Computed values

formula, symmetry, case, method, remark, result
bare Ru(0001), -, "reaction HfCp(NMe2)3 → C11H22HfN3* + H* (by C-H scission; HfCp(NMe2)3 = (cyclopentadienyl)tris(dimethylamido)hafnium) at a full inhibitor layer of (dimethylamino)trimethylsilane (bound by SiMe3(NMe2) → SiC5H14N* + ½ H2; 1.9 per nm²), 1.57 nm² cell, gas at 10 Pa", transition-state theory on rev-vdW-DF2//r2SCAN+rVV10, "not checked against measurements; an unconfirmed saddle; the inhibitors move aside, over an unknown barrier; with estimated vibrations", "activation energy for reaction out of the adsorbed state from the Arrhenius equation at 250 °C 0.49 eV; common logarithm of the forward reaction rate coefficient (per second, from the adsorbed state) at 250 °C 3.6; base-10 logarithm of the reverse rate coefficient in s⁻¹ at 250 °C 2.7; log10 of the reactive uptake coefficient at 250 °C -15.8"
one Ru-for-Al substitution 1.1 Å deep in Al3Ta(110) with Al termination, -, -, BEEF-vdW on rescaled rev-vdW-DF2 geometries, the same calculation in rev-vdW-DF2 missed its lab check on pure metals, energy to replace one aluminum atom with ruthenium using the elemental solids as reservoirs 0.49 eV; segregation energy E_seg with respect to the same type of site at a depth of 4.0 Å (negative if this site is favoured) -0.66 eV
bare C54-TiSi2(001), -, "O atom (bonded to Mo, and to Ti of the surface) of intact adsorbed MoO2Cl2, coverage 0.64 per nm²", PBEsol ΔSCF on r2SCAN+rVV10 geometries, "its lab check passed, but had no case like this; the thin slab distorts; the surface is metastable, as it has a lower form; partly dissociated, with a bond stretched by over 18%; at best metastable, as a reacted form is lower", "O 1s binding energy (referenced to the Fermi level, calibrated to one measured line) 530.01 eV"
"substrate-free Hf0.5Zr0.5O2 film with a thickness of 8 cation layers, cut parallel to the (111) plane of the polar Pca21 crystal", -, "c-axis polarization, plane-by-plane Hf/Zr alternation, 1 extra F⁻ on the + surface and as many F in place of O on the − surface per 45 Å² cell", r2SCAN on r2SCAN+rVV10 geometries, not checked against measurements, "surface energy per unit area (mean of both faces, relative to the crystal and free HF and H2O at 0 K) 0.83 J m⁻²; formation energy relative to bulk monoclinic P21/c and gas-phase HF and H2O at 0 K 201.7 meV per cation; E(parent bulk) − E(monoclinic P21/c bulk) 54.6 meV per cation; ΔE per added surface charge pair vs. the bare slab (HF consumed, H2O released, ΔE < 0 is favorable) -3.791 eV; vacuum-level shift on going from the negatively to the positively polarised face 0.71 eV"
amorphous InGaZnO4, -, "In atom (bonded to 6 O at 2.09 to 2.27 Å), quenched structure 4, no defects", DFT (r2SCAN), "such values missed their lab check, which had only other elements; a learned potential made the glass", ¹¹⁵In quadrupole coupling C_Q (eQV_zz/h) -125 MHz; asymmetry parameter of the nuclear quadrupole interaction 0.78
Ir, Fm-3m, "in shear on (111) along [1-10], other stresses relaxed", DFT (r2SCAN), -, lowest Christoffel eigenvalue ρv² over all propagation directions at 10.5% shear strain 105.8 GPa
low quartz (SiO2), -, "complex of As at the Si position and F at the O position, charge -1, spin 1/2, about C1 symmetry, nucleus: As with 3 O at 1.83 to 2.04 Å, part of the defect and with the most spin", PBEsol on HSE06 geometries, this charge is never the stable one, eQV_zz/h at the ⁷⁵As nucleus -246 MHz; Voronoi spin population of the atom 0.647 electrons
clean Si0.5Ge0.5(100)-p(2×2) with buckled dimers, -, "reaction GeH4 → GeH3* + H*, 1.22 nm² periodic slab model", r2SCAN+rVV10, this method missed its lab check on barriers; a lower path may exist; one random arrangement of the alloy, activation energy from the adsorbed state 0.45 eV; ΔETS (vs. separated reactants) -0.04 eV
gaseous YEtCl2, -, -, PBE0-D3(BJ), -, "coordination bond length Y-C, central atom to ligand 2.285 Å; coordination bond length Y-Cl, central atom to ligand 2.459 Å; q(Y) of the central atom, IAO 1.28 e; QTAIM charge on the central Y 2.06 e"
the aqueous equilibrium [Mn(H2O)6]²⁺ + H3SiO4⁻ ⇌ [Mn(H3SiO4)(H2O)5]⁺ + H2O, -, "ligand, in any protonation state: silicate", r2SCAN-D4/SMD//B3LYP-D4 with 12 explicit outer waters, the same calculation in ωB97M-V/SMD missed its lab check; the method's mean absolute error on like measurements is 1.9 log units, log stability constant (log₁₀ K) at 25 °C 1.6
oxygen loss from adsorbed HCHO (HCHO* → CH2* + O*) on the Mo/Si-terminated (110) slab of tetragonal MoSi2, -, -, optB88-vdW//rev-vdW-DF2, not checked against measurements, ΔE_rxn (species adsorbed separately) -0.85 eV
amorphous Si3N4 with 4.3 NH2 and 4.3 NH per nm², -, "reaction Ru(tmm)(CO)3 → Ru(tmm)(CO)2* + CO (Ru(tmm)(CO)3 = tricarbonyl(trimethylenemethane)ruthenium) at a full inhibitor layer of acetic acid (bound by AcOH + NH2* → C2H3O2* + NH3; 4.3 per nm²), less one molecule per cell,, 1.16 nm² cell", HSE06-D3(BJ)//r2SCAN+rVV10, not checked against measurements; its edge-sharing tetrahedra may be unusually reactive; one patch of a glass that a learned potential made; the slab has a lower form, "ΔETS (vs. separated reactants) 1.12 eV; activation energy from the adsorbed state 1.78 eV; ΔE‡ shift of the TS level by the inhibitor (inhibited − uninhibited, best site on each) 0.28 eV; E(adsorbed products) − E(separated reactants) 0.58 eV; ΔEr for non-interacting reactants going to non-interacting products 0.76 eV"